Computed values

compound	system	method	remark	¹¹⁵In NQCC (C_Q) [MHz]	EFG asymmetry parameter η
non-crystalline In–Ga–Zn oxide with [In]:[Ga]:[Zn] = 2:1:3	In atom (bonded to 5 O; 3.34 Å from the defect) at interstitial H (charge +1; as a hydroxyl; nearest metals Zn at 2.4 Å, In at 2.5 Å, Zn at 2.7 Å, In at 2.7 Å and Ga at 3.0 Å)	DFT (r2SCAN)	such values missed their lab check, which had only other elements; a learned potential made the glass; includes a lasting rearrangement of the glass	-162	0.35